Simulation summary

[HSE] CsRbPbBrI3 in Imm2 (remark: doubtful: it includes the strain energy of another functional's geometry): ΔE_mix vs. Immm Cs2PbBrI3 and Immm Rb2PbBrI3 = 0.668 meV atom⁻¹